Calculated properties

Q: What does r²SCAN give for a Ti-for-Ga substitution in indium gallium zinc oxide (ZnInGaO4) (space group R3m, rhombohedral) (ordered model, charge +1)?
A: The displacement of Ti from the lattice site is 0.01 Å.

Task: estimate the r²SCAN result for a Ti-for-B substitution in zinc-blende boron phosphide (space group F-43m, cubic) (charge +1, Ti relaxed off the site).
Answer: displacement of Ti from the lattice site 0.84 Å